Calculated properties

1. Mg3HgTe4 (P-43m): DFT-r2SCAN density 4.76 g/cc, signed distance to the hull of all other phases (positive above) 9 meV/atom, cohesive energy per atom 2.67 eV per atom
2. Ca3Ti2O7 (Cmcm): DFT-r2SCAN density 3.82 g/cc, signed distance to the hull of all other phases (positive above) 20 meV/atom, cohesive energy per atom 6.35 eV per atom [expt.: Ca3Ti2O7 (Cmc21): density 3.75 g/cm³ (annealed at 1200 C)]
3. InNb3N4 (Pm-3m): DFT-r2SCAN C* 30, L* 90, a* (redness/greenness) -3, CIELAB b* 29, lowest of the three principal plasma energies 5.46 eV, ratio of the second-largest to the largest principal plasma energy 1
4. Nd3MgO (Pm-3m): r²SCAN+rVV10 atomic volume 25.0 Å³/atom
5. LaThN2 (R-3m): DFT-r2SCAN Drude plasma frequency calculated with r2SCAN 4.81 eV, ρ(300 K) for 8 nm × 8 nm wire from r2SCAN 41.9 uOhm cm, r2SCAN electron-phonon resistivity at 77 K in the Ziman approximation 2.35 uOhm cm, Drude relaxation time at 300 K (r2SCAN) 8.9 fs, temperature coefficient of the phonon-limited resistivity at 300 K in r2SCAN 0.408 % per K, r2SCAN electrical resistivity anisotropy ratio (max/min) 1.06
6. (010) BaP2 surface (P21/c): r²SCAN+rVV10 (remark: may be polar) surface energy per unit area 0.79 J/m^2
7. (001) Cd2TeO5 surface (C2/c): DFT-r2SCAN surface energy per unit area 1.04 J/m^2
8. ScPtSn (P-62c): DFT-r2SCAN magnetic moment per atom 0.00 Bohr magnetons per atom
9. Mg2ZrIn4 (I4/mmm): DFT-r2SCAN atomic volume 24.1 Å³/atom
10. Y6In2O (Fm-3m): DFT-PBEsol density 5.92 g/cc, signed distance to the hull of all other phases (positive above) 39 meV/atom, density of states at the Fermi level 0.70 per eV per atom
11. YPt2In (P63/mmc): DFT-r2SCAN phonon-limited resistivity at 300 K along the most conductive direction (r2SCAN) 20.54 uOhm cm, r2SCAN electrical resistivity anisotropy ratio (max/min) 1.40, r2SCAN electron-phonon resistivity at 77 K in the Ziman approximation 4.53 uOhm cm, temperature coefficient of the phonon-limited resistivity at 300 K in r2SCAN 0.347 % per K, Drude relaxation time at 300 K (r2SCAN) 9.4 fs, Drude plasma frequency calculated with r2SCAN 4.80 eV
12. WC-type ZrSe (P-6m2): DFT-r2SCAN formation enthalpy -1.55 eV per atom
13. In3AsP2 (Imm2): DFT-r2SCAN density 5.00 g/cc, signed distance to the hull of all other phases (positive above) 3 meV/atom, cohesive energy per atom 3.18 eV per atom
14. Ga3AlP4 (P-43m): DFT-HSE06 lattice thermal conductivity along the a axis at 300 K from the Boltzmann transport equation with HSE06 62.15 W/m-K, lattice thermal conductivity κb at 300 K from HSE06 BTE calculations 62.15 W/m-K, BTE-predicted c-direction phonon thermal conductivity κph at 300 K in HSE06 62.15 W/m-K, cutoff MFP giving half of the total lattice thermal conductivity at 300 K by the BTE with the HSE06 hybrid functional 868.6 nm, orientation-averaged phonon thermal conductivity at 300 K excluding phonon-isotope scattering (BTE with the HSE06 hybrid functional) 64.34 W/m-K, τ_4ph⁻¹/τ_tot⁻¹ for heat-carrying phonons at T = 300 K (HSE06, Boltzmann equation) 8.5 %
15. ZrSnO3 (R-3), (0001) surface: r²SCAN+rVV10 ionization potential 5.27 eV
16. (21-31) SrPd3Zn2 surface (P6/mmm): DFT-r2SCAN surface energy per unit area 1.24 J/m^2
17. Ag2MgGeO4 (Pc), temperature: 300: Boltzmann equation in r²SCAN directionally averaged lattice contribution to the thermal conductivity at 300 K (DFT, r2SCAN) 0.78 W/m-K, lattice contribution to the thermal conductivity along the least conducting axis at 300 K, calculated by solving the BTE with the r²SCAN functional 0.65 W/m-K, highest-to-lowest directional ratio of lattice thermal conductivity κl at 300 K obtained by solving the BTE with r2SCAN force constants 1.36, average phonon linewidth-to-frequency ratio at 300 K from the Boltzmann transport equation with r2SCAN 7.30 %, ratio of coherence conductivity κc to total lattice thermal conductivity κL at 300 K (BTE with the r2SCAN functional) 47.00 %
18. (100) SnS2 surface (Fd-3m): DFT-r2SCAN surface energy per unit area 0.39 J/m^2
19. KSmO2 (R-3m): DFT-HSE06 (remark: 4f levels left out) calculated lowest direct bandgap 5.42 eV, calculated fundamental gap including spin–orbit effects 5.23 eV
20. SrMg3SnN4 (Cm): HSE06 with spin-orbit coupling n-region electron density-of-states mass mde 0.24 m₀, calculated minimum direct gap minus fundamental gap 0.02 eV
21. CuHg2BS4 (I-4): r²SCANh formation enthalpy -0.34 eV per atom
22. InSiS3 (P-31m), bands: hse06, direction: fastest, kelvin: 300, field: 100, length: 50, mass: 0.53, alpha: 0.16: ensemble Monte Carlo (on r²SCAN's valleys corrected by HSE06, with an input set by hand) (remark: with an input chosen by hand) electron drift mobility in the field direction from Monte Carlo simulation 61 cm²/Vs
23. (11-1) BaCr2O7 surface (C2/c), non-spin-polarized: r²SCAN+U ionization potential 8.08 eV
24. Y3Th2 (R-3m): optB86b-vdW magnetic moment per atom 0.00 Bohr magnetons per atom